At the r²SCAN level, Zr4C3Cl2 (space group P-3m1) shows a calculated density of 5.33 g/cm^3, an energy above the convex hull of competing phases of 11 meV/atom, an E_coh per atom of 6.75 eV per atom and a density of states at the Fermi level of 0.16 per eV per atom.
According to r²SCAN, NbAlO3 (space group Pca2_1, orthorhombic) has a calculated density of 5.08 g/cm^3 and an E_coh per atom of 6.61 eV per atom.
According to PBEsol, Zr2Ge (space group I4/mmm) has a calculated density of 7.27 g/cm^3, an energy above the convex hull of competing phases of 43 meV/atom and a density of states at the Fermi level of 0.52 per eV per atom.
According to r²SCAN+D4, dehydroxylated pyrophyllite (Al2Si4O11) (space group P-1) has a calculated density of 2.61 g/cm^3 and an energy above the convex hull of competing phases of 52 meV/atom.
At the r²SCAN level, Nb2Ti3C3N2 (space group P-3m1, trigonal) shows a calculated density of 6.33 g/cm^3, an energy above the convex hull of competing phases of 46 meV/atom, an E_coh per atom of 7.14 eV per atom and a density of states at the Fermi level of 0.41 per eV per atom.
At the optB86b-vdW level, Tl4Te2SeS (space group Pmc2_1, orthorhombic) shows a calculated density of 8.16 g/cm^3, an energy above the convex hull of competing phases of 73 meV/atom and a density of states at the Fermi level of 0.05 per eV per atom.
According to r²SCAN, Zr5Al4 (space group P63/mcm) has a calculated density of 5.24 g/cm^3, an energy above the convex hull of competing phases of 64 meV/atom, an E_coh per atom of 5.21 eV per atom and a density of states at the Fermi level of 0.68 per eV per atom.
According to r²SCAN, Hf3ScB8 (space group P6/mmm, hexagonal) has a calculated density of 9.32 g/cm^3, an energy above the convex hull of competing phases of -5 meV/atom, an E_coh per atom of 7.11 eV per atom and a density of states at the Fermi level of 0.13 per eV per atom.